{"compound": "Cl8IPa2", "space_group": "C2/m", "method": "r²SCAN+rVV10", "formation energy per atom [eV per atom]": -2.00}
{"compound": "BaGe(BO3)2", "space_group": "R-3", "method": "r2SCAN", "formation energy per atom [eV per atom]": -2.57}